A Ga atom (bonded to 4 O; 3.96 Å from the defect) at interstitial H (charge +1; as a hydroxyl; nearest metals In at 2.4 Å, Zn at 2.5 Å, Zn at 2.6 Å, In at 2.6 Å and Ga at 2.7 Å) in amorphous InGaZnO4 was studied in r2SCAN (remark: not checked against measurements; a learned potential made the glass; without the cell's charged background, about 0.2 eV higher per unit of positive charge; with the core hole its sign may differ), where its initial-state Ga 1s binding-energy shift (relative to its element's mean in the defect-free film) equals -0.08 eV and its initial-state Ga 1s binding-energy shift (relative to the same atom without the defect) equals 0.06 eV.